Crystal & System & Functional & Retarding force on the leaving fragment at 113.16 fs [eV/Å] & Retarding force on the leaving fragment at 141.49 fs [eV/Å] & Retarding force on the leaving fragment at 176.2 fs [eV/Å] & Retarding force on the leaving fragment at 205.92 fs [eV/Å] \\
\hline
bare monoclinic HfO2(-111) & recoil ejection of Hf from the surface, kick 50° from the outward normal at a random open azimuth to the Hf atom, which has 6 Hf-O bonds to the surface and lies 0.91 Å below the highest atom, 1.31 nm² cell at 0 K, one trajectory after a recoil of 37.87 eV, the departing fragment being the kicked atoms with any ligands that hung on them, less any that have broken away & r2SCAN molecular dynamics & 6.49 & 0.97 & -1.29 & 0.92 \\